DFT results

Within r2SCAN+D4, Bi2Sb2Te7 [R-3m] is found to have a net magnetic moment of 0.00 μB per atom.
Sc31As10S30 [P-1] was studied in r2SCAN+rVV10, where its net magnetic moment equals 0.00 μB per atom.
Within r2SCAN, Na2BaNiAl20TiO35 [P-1] is found to have a net magnetic moment of 0.00 μB per atom.
Within r2SCAN, Zr2PO2 [P-3m1] is found to have a net magnetic moment of 0.00 μB per atom.
ordered Cs0.5Rb0.5CO2 [P2_1/c] was studied in r2SCAN+rVV10, where its net magnetic moment equals 0.00 μB per atom.
Within r2SCAN, Ti2Ta2Re2AgIn [Pmma] is found to have a net magnetic moment of 0.00 μB per atom.
Na3Dy4Cu24PdO32 [Imm2] was studied in r2SCAN+U (remark: 4f moments left out; the magnetic order is undecided), where its net magnetic moment equals 0.02 μB per atom.
Ba8Y4Cu12O25 [Cmmm] was studied in r2SCAN, where its net magnetic moment equals 0.00 μB per atom.
Within r2SCAN, LiWP [P4/nmm] is found to have a net magnetic moment of 0.00 μB per atom.
Within r2SCAN, Ca7MnHf6N14 [R-3] (remark: the magnetic order is undecided) is found to have a net magnetic moment of 0.11 μB per atom.
Within HSE06, Na2Ca(O2)2 [P2_1/c] is found to have a net magnetic moment of 0.00 μB per atom.
FeVW6Se16 [Pmm2] was studied in r2SCAN+rVV10, where its net magnetic moment equals 0.04 μB per atom.